{"formula": "AlGa4Mg", "sg": "P6/mmm, #191", "xc": "r²SCAN", "unscreened plasma energy of free electrons [eV]": 10.27, "least unscreened plasma energy over polarisations [eV]": 9.15, "lowest plasmon [eV]": 14.35, "plasmonic quality −ε1/ε2 at 633 nm": 3.0, "sunlight absorbed by an opaque piece [%]": 9, "daylight through a 10 nm film [%]": 11}
{"formula": "MgPt9Sn2", "sg": "P4/mmm, #123", "xc": "r²SCAN", "unscreened plasma energy of free electrons [eV]": 3.09, "least unscreened plasma energy over polarisations [eV]": 2.37, "lowest plasmon [eV]": 22.80, "sunlight absorbed by an opaque piece [%]": 40, "daylight through a 10 nm film [%]": 11, "width of hyperbolic range [eV]": 0.00}
{"formula": "NiPt2Sc", "sg": "P4/mmm, #123", "xc": "r²SCAN", "unscreened plasma energy of free electrons [eV]": 4.39, "least unscreened plasma energy over polarisations [eV]": 4.02, "lowest plasmon [eV]": 11.75, "sunlight absorbed by an opaque piece [%]": 42, "daylight through a 10 nm film [%]": 13, "width of hyperbolic range [eV]": 0.00}
{"formula": "CCo2Zn", "sg": "R3m, #160", "xc": "r²SCAN", "unscreened plasma energy of free electrons [eV]": 2.94, "least unscreened plasma energy over polarisations [eV]": 2.35, "lowest plasmon [eV]": 12.79, "sunlight absorbed by an opaque piece [%]": 48, "daylight through a 10 nm film [%]": 26, "width of hyperbolic range [eV]": 0.08}
{"formula": "V3Al", "sg": "Pm-3n", "xc": "r²SCAN", "unscreened plasma energy of free electrons [eV]": 2.65, "lowest plasmon [eV]": 18.95, "sunlight absorbed by an opaque piece [%]": 41, "daylight through a 10 nm film [%]": 16, "mean interband ε2 from 800 to 2500 nm": 44}
{"formula": "Ba2Rh6SnAs", "sg": "R-3", "xc": "r²SCAN", "unscreened plasma energy of free electrons [eV]": 2.51, "least unscreened plasma energy over polarisations [eV]": 1.70, "lowest plasmon [eV]": 10.60, "plasmonic quality −ε1/ε2 at 633 nm": 0.06, "sunlight absorbed by an opaque piece [%]": 43, "daylight through a 10 nm film [%]": 23}
{"formula": "Fe3Ge2Sr", "sg": "P6_3/mmc, #194", "xc": "r²SCAN", "unscreened plasma energy of free electrons [eV]": 4.25, "least unscreened plasma energy over polarisations [eV]": 1.48, "lowest plasmon [eV]": 14.86, "plasmonic quality −ε1/ε2 at 633 nm": 0.35, "sunlight absorbed by an opaque piece [%]": 46, "daylight through a 10 nm film [%]": 42}
{"formula": "Ca2Cu3P4", "sg": "Ibam", "xc": "r²SCAN", "unscreened plasma energy of free electrons [eV]": 3.34, "least unscreened plasma energy over polarisations [eV]": 3.02, "lowest plasmon [eV]": 16.04, "sunlight absorbed by an opaque piece [%]": 61, "daylight through a 10 nm film [%]": 36, "width of hyperbolic range [eV]": 0.00}